Q: What does one-shot HSE06 on r²SCAN+rVV10 orbitals and geometries give for a substrate-free film with 6 layers of cations cut parallel to (001) from a theta-phase Al<sub>2</sub>O<sub>3</sub> crystal (C2/m) (indexed on a 11.8 × 2.9 × 5.6 Å cell, at -2% biaxial strain, bare) (remark: not checked against measurements; the k-mesh can miss a band edge)?
A: The E<sub>vac</sub> − E<sub>VBM</sub> averaged over both surfaces is 9.60 eV and the electron affinity χ (two-surface average) is 4.55 eV.

Task: estimate the HSE06-D3//r²SCAN+rVV10 result for ZrCp(NMe2)3 adsorbed on GaN(0001), with NH2 on three in four of the top Ga atoms and NH3 on the rest (coverage 0.95 per nm², intact) (remark: not checked against measurements; the slab has an unscreened polarization field).
Answer: adsorbate binding energy E<sub>b</sub> (more negative = stronger binding) -0.82 eV

Q: What does PBE0-D3(BJ)/SMD//B3LYP-D4 give for the reaction in which HO<sub>2</sub>⁻ in water oxidizes the silicon–silicon bond of the Si model cluster Si(SiH<sub>3</sub>)F<sub>2</sub>-SiH<sub>3</sub> (4 further explicit waters, etchant at 1 mol/L, multistep oxidation) (remark: this method missed its lab check; a deeper minimum may come first, from which it would be higher)?
A: The Gibbs free energy barrier at 25 °C (largest rise from the reactants or any preceding minimum) is 24.5 kJ/mol and the lg(k/s⁻¹) per bond from Eyring theory at 25 °C and c(etchant) = 1 mol/L is 8.5.

Q: What does transition-state theory on PBEsol with r²SCAN+rVV10's prefactor give for a single In adatom at a type-A step edge (square microfacet) of Re(0001) (remark: the same calculation in r2SCAN+rVV10 missed its lab check on barriers)?
A: The hop-over (roll-over) step-descent rate per path at 25 °C is 7e+08 s⁻¹, the hop-over (roll-over) step-descent rate per path at 100 °C is 3e+09 s⁻¹, the hop-over (roll-over) step-descent rate per path at 250 °C is 1.6e+10 s⁻¹ and the hop-over (roll-over) step-descent rate per path at 400 °C is 4e+10 s⁻¹.